According to PBE0-D3(BJ)//ωB97X-D3(BJ), the gas-phase reaction Hf(CH3)2Cp2 + SiF(OSiH3)3 → Hf(CH3)Cp2F + Si(CH3)(OSiH3)3 (second reactant: a molecular model of a fluoride; surface modeled: silica) (remark: not checked against measurements) has a reaction enthalpy at 298 K of -74.8 kJ/mol.